At the r2SCAN+rVV10 level, initially bare Pd(111), after adsorbing 30.5 F per nm² (0.79 nm² cell) (remark: a rebuilt layer, which a real surface needn't reach; its electronic state is in doubt; r2SCAN+rVV10's magnetism here may be an artefact) shows a mean Bader charge before the modification (surface Pd bonded to 1 F of the added atoms) of 0.03 e, a mean Bader charge after the modification (surface Pd bonded to 1 F of the added atoms) of 0.17 e, a mean length of the intact back bonds to Pd before the modification (surface Pd bonded to 1 F of the added atoms) of 2.750 Å and a mean length of the intact back bonds to Pd after the modification (surface Pd bonded to 1 F of the added atoms) of 2.787 Å.

At the r2SCAN+rVV10 level, silicon (100)-(2×1) with a single bromine on each dimer atom, after 3.4 Br per nm² are replaced by fluorine (1.18 nm² cell) shows a mean Bader charge before the modification (surface Si bonded to 1 F of the added atoms) of 0.64 e, a mean Bader charge after the modification (surface Si bonded to 1 F of the added atoms) of 0.91 e, a mean length of the intact back bonds to Si before the modification (surface Si bonded to 1 F of the added atoms) of 2.374 Å and a mean length of the intact back bonds to Si after the modification (surface Si bonded to 1 F of the added atoms) of 2.379 Å.

At the r2SCAN+rVV10 level, initially bare tetragonal SrTiO3(001), TiO2-ended, after adsorbing 14.9 HF per nm² (1.21 nm² cell) (remark: a rebuilt layer, which a real surface needn't reach) shows a mean Bader charge before the modification (lifted surface Sr bonded to 5 F of the added atoms) of 1.62 e, a mean Bader charge after the modification (lifted surface Sr bonded to 5 F of the added atoms) of 1.74 e, a mean length of the intact back bonds to O before the modification (lifted surface Sr bonded to 5 F of the added atoms) of 2.686 Å and a mean length of the intact back bonds to O after the modification (lifted surface Sr bonded to 5 F of the added atoms) of 2.794 Å.

At the r2SCAN+rVV10 level, initially bare rutile SnO2(110), after replacing 0.8 O per nm² by S (1.29 nm² cell) (remark: sensitive to the slab's thickness) shows a mean Bader charge before the modification (surface Sn bonded to 1 S of the added atoms) of 2.57 e, a mean Bader charge after the modification (surface Sn bonded to 1 S of the added atoms) of 2.40 e, a mean length of the intact back bonds to O before the modification (surface Sn bonded to 1 S of the added atoms) of 2.104 Å and a mean length of the intact back bonds to O after the modification (surface Sn bonded to 1 S of the added atoms) of 2.102 Å.